First-principles data

## B2RuTb [Pnma], (1 0 1)-oriented surface, terminated by Tb2Ru over 2 B
r²SCAN results
E_surf: 1.77 J/m2

## NdAg2Ge2 [I4/mmm], (001) surface, ending in half a plane of Ag over Ge
r²SCAN results
E_surf: 1.00 J/m2

## Ca5MnO6 [C2/m], (5 1 -1)-oriented surface, terminated by Ca5MnO6 over Ca5MnO6
r2SCAN+U results
E_surf: 0.76 J/m2

## Ba2O3Sr [Immm], (1 0 1)-oriented surface, terminated by BaO over SrO
r²SCAN results
E_surf: 0.63 J/m2

## Co2B [Fddd], (111) surface, ending in Co over 2 Co
r²SCAN results
E_surf: 2.87 J/m2

## Mg3Ti2Al18 [Fd-3m], (110) surface, ending in 1.5 Al (out of 5 Al) over half a plane of MgTi, 2 Al, 3.5 Al (out of 5 Al) and Mg2TiAl4
r²SCAN results
E_surf: 1.35 J/m2

## C24H22Na2O12P4 [P-1], (1 1 0)-oriented surface, terminated by H (out of H3C2PO) over 2 O, HO, a half layer of H, a half layer of H, HC, P, H2C2PO (out of H3C2PO) and C
r2SCAN+rVV10 results
E_surf: 0.25 J/m2

## C4Hf3Ta [R-3m], (01-18)-oriented surface, terminated by C4Hf3Ta over C4Hf3Ta
r²SCAN results
E_surf: 1.76 J/m2

## magnesium fluoride [Pa-3], (1 1 0)-oriented surface, terminated by F over Mg2F2
r²SCAN results
E_surf: 0.91 J/m2

## antiperovskite AlCCe3, (1 1 1)-oriented surface, terminated by a half layer of C over Ce3Al
r²SCAN results
E_surf: 1.17 J/m2

## AlGa3P4 [I-42m], (0 0 1)-oriented surface, terminated by a half layer of Ga over 2 P
r²SCAN results
E_surf: 1.24 J/m2

## F6GaLiRb2 [R-3m], (01-12)-oriented surface, terminated by Rb over F
r²SCAN results
E_surf: 0.34 J/m2